DFT results

Mg3Al14O24 (Cm), Mg on Al's site, site 4b at 0.0 0.25 0.38 / DD-RSH-CAM (remark: further charges may be stable) / transition level above valence band (0/-1): 2.54 eV / transition level below conduction band (0/-1): 6.04 eV
spinel Er2MgSe4, native Mg interstitial / HSE06 (remark: further charges may be stable; 4f levels left out) / transition level above valence band (+2/+1): 2.04 eV / transition level below conduction band (+2/+1): 0.14 eV / transition level above valence band (+1/0): 2.15 eV / transition level below conduction band (+1/0): 0.03 eV
HZO (Pc), vacant Zr site, atomically ordered alloy / r2SCAN (remark: v_Zr(0) can rearrange into a lower defect; the host may rearrange around v_Zr(0); the host may rearrange around v_Zr(-1); v_Zr can rearrange into a lower defect) / transition level above valence band (0/-1): 0.65 eV
Ag2CdGeS4 (Pmn21), Ag vacancy / r2SCAN with HSE06 band edges / transition level above valence band (+1/0): 0.09 eV / transition level below conduction band (+1/0): 1.67 eV / transition level above valence band (0/-1): 0.11 eV / transition level below conduction band (0/-1): 1.65 eV
Cd3ZnS4 (P-43m), Li on Zn's site / HSE06 (remark: further charges may be stable) / transition level above valence band (+1/-1): 0.36 eV / transition level below conduction band (+1/-1): 1.97 eV
Ag2GaBO4 (I-4), Co on Ga's site / HSE06 / transition level above valence band (+1/0): 0.02 eV / transition level below conduction band (+1/0): 2.05 eV / transition level above valence band (0/-1): 1.66 eV / transition level below conduction band (0/-1): 0.41 eV
chalcopyrite magnesium germanium phosphide, native Ge interstitial / HSE06 / transition level above valence band (+2/+1): 0.89 eV / transition level below conduction band (+2/+1): 1.22 eV
Rb2Li2SiO4 (P-1), vacant O site, Wyckoff position 2i (0.23, 0.21, 0.9) / r2SCAN with HSE06 band edges (remark: further charges may be stable) / transition level above valence band (+2/+1): 2.31 eV / transition level below conduction band (+2/+1): 3.42 eV / transition level above valence band (+1/0): 2.98 eV / transition level below conduction band (+1/0): 2.75 eV
GaPoBr (P21/c), vacant Br site / HSE06 / transition level above valence band (+1/0): 1.26 eV / transition level below conduction band (+1/0): 0.93 eV / transition level above valence band (0/-1): 1.27 eV / transition level below conduction band (0/-1): 0.93 eV
cubic hafnium pyrovanadate (Pa-3), Nb incorporated on the Hf sublattice / HSE06 / transition level above valence band (+1/0): 3.27 eV / transition level below conduction band (+1/0): 0.87 eV
NdMoO4Br (P-1), Mg on Nd's site, site 2i at 0.14 0.13 0.73 / r2SCAN with HSE06 band edges (remark: further charges may be stable; 4f levels left out) / transition level above valence band (0/-1): 1.50 eV / transition level below conduction band (0/-1): 1.57 eV
tantalum(V) nitride (Cmcm), Cl incorporated on the N sublattice, crystallographic site 8f, atomic coordinates (0, 0.05, 0.12) / HSE06 (remark: further charges may be stable) / transition level above valence band (+2/+1): 2.22 eV / transition level below conduction band (+2/+1): 0.01 eV / transition level above valence band (+1/0): 2.24 eV / transition level below conduction band (+1/0): 0.00 eV